First-principles data

We ran hybrid DFT (HSE06) on the intermetallic InGaBi2(110) surface in #12 (12.8-Å-thick slab) (remark: doubtful: it includes the strain energy of another functional's geometry) and found that its surface energy is 0.37 J/m2.

We ran DFT (PBEsol) on the intermetallic LaAuSn(11-20) surface in #186 (4.8-Å-thick slab) and found that its surface energy is 1.13 J/m2.

We ran DFT (r2SCAN) on the ThCr2Si2-type Fe2HoSi2(100) surface (3.9-Å-thick slab) (remark: doubtful: the cell isn't fully relaxed) and found that its surface energy is 1.89 J/m2.

We ran mBEEF on the ZrPS(100) surface in #129 (3.6-Å-thick slab) (remark: doubtful: it includes the strain energy of another functional's geometry) and found that its surface energy is 0.57 J/m2.

We ran SCAN+rVV10 on the intermetallic Ca2LaIr(001) surface in #62 (9.8-Å-thick slab) (remark: doubtful: it includes the strain energy of another functional's geometry) and found that its surface energy is 0.89 J/m2.

We ran hybrid DFT (HSE06) on the intermetallic Y2HfGa2(100) surface in #127 (14.5-Å-thick slab) (remark: doubtful: it includes the strain energy of another functional's geometry) and found that its surface energy is 1.78 J/m2.

We ran DFT (r2SCAN) on the intermetallic Pd3AuIn(100) surface in #63 (9.2-Å-thick slab) and found that its surface energy is 1.24 J/m2.

When the intermetallic Y4ZnAl3(110) surface in #123 (10.0-Å-thick slab) is calculated with r²SCAN+SOC, the surface energy is 1.13 J/m2.

When the (001) surface of zirconium niobium oxide ZrNbO4 in #12 (19.2-Å-thick slab) is calculated with DFT (PBEsol) (remark: doubtful: a missing or small moment may come from starting with too little spin, or none), the surface energy is 0.65 J/m2.

We ran DFT (LDA) on the AlB2-type titanium diboride(10-11) surface in #191 (8.1-Å-thick slab) (remark: doubtful: it includes the strain energy of another functional's geometry) and found that its surface energy is 3.69 J/m2.

When the (100) surface of HgS (mercury(II) sulfide) in #136 (14.3-Å-thick slab) is calculated with DFT (PBEsol), the surface energy is 0.14 J/m2.

We ran PET-MAD-S 1.6 (machine-learned potential) on the intermetallic MgY4In3(100) surface in #139 (13.1-Å-thick slab) and found that its surface energy is 1.00 J/m2.